Calculated properties

FeCuGe4 (I4/mcm) by r²SCAN => density of states at the Fermi energy 0.38 per eV per atom
zirconium vanadium palladium arsenide (Zr₂VPd₄As₄) (Pm) by r²SCAN => density of states at the Fermi energy 0.33 per eV per atom
vanadium arsenide (V₇As₄) (C2/m) by r²SCAN => density of states at the Fermi energy 0.65 per eV per atom
intermetallic BaCu₃Zn₂ (Cmcm) by r²SCAN => density of states at the Fermi energy 0.42 per eV per atom
erbium cobalt silicide (ErCo₃Si₂) (Imma) by r²SCAN => density of states at the Fermi energy 0.28 per eV per atom
silver indium tin telluride (Ag₂InSnTe₄) (I4̄2m) by r2SCAN+rVV10 => density of states at the Fermi energy 0.36 per eV per atom
intermetallic Hf₂Pd₃Cu₂ (C2/m) by r²SCAN => density of states at the Fermi energy 0.36 per eV per atom
lanthanum gallium telluride (La₄GaTe₃) (P2/c) by r2SCAN+rVV10 => density of states at the Fermi energy 0.38 per eV per atom
intermetallic Y₂MgCo₂ (P4/mbm) by r²SCAN => density of states at the Fermi energy 0.65 per eV per atom
copper antimonide (Cu₅Sb) (Cmmm) by r²SCAN => density of states at the Fermi energy 0.29 per eV per atom
intermetallic Cs₃Au₂ (Pnma) by r²SCAN => density of states at the Fermi energy 0.83 per eV per atom
ordered Ba₀.₅Sr₀.₅Pd₂ (F4̄3m) by r²SCAN => density of states at the Fermi energy 0.26 per eV per atom
intermetallic V₃MnPd₁₂ (P4/mmm) by r²SCAN => density of states at the Fermi energy 0.63 per eV per atom
Sr2Pd3PtAs4 (P-4m2) by r²SCAN => density of states at the Fermi energy 0.48 per eV per atom
titanium tantalum aluminum carbide (TiTa₂AlC₂) (P6₃/mmc) by r²SCAN => density of states at the Fermi energy 0.23 per eV per atom
strontium ruthenium silicide (SrRuSi) (P4/nmm) by r²SCAN => density of states at the Fermi energy 0.28 per eV per atom
intermetallic Y₄AgAl (P4/mmm) by r²SCAN => density of states at the Fermi energy 0.63 per eV per atom
Co6AlGe (P4/mmm) by r²SCAN => density of states at the Fermi energy 0.66 per eV per atom
intermetallic Y₂Sc₃Pt₂ (C2/m) by r²SCAN => density of states at the Fermi energy 1.00 per eV per atom
manganese cobalt platinum nitride (MnCo₂PtN) (P4/mmm) by r²SCAN => density of states at the Fermi energy 0.52 per eV per atom
intermetallic CaPdZnAl (R3m) by r²SCAN => density of states at the Fermi energy 0.46 per eV per atom
intermetallic HoNiAl₂ (Cmcm) by r²SCAN => density of states at the Fermi energy 0.39 per eV per atom
Ti5Sn2C3 (R-3m) by r²SCAN => density of states at the Fermi energy 0.33 per eV per atom
intermetallic Hf₂ZrRu (P4/mmm) by r²SCAN => density of states at the Fermi energy 0.83 per eV per atom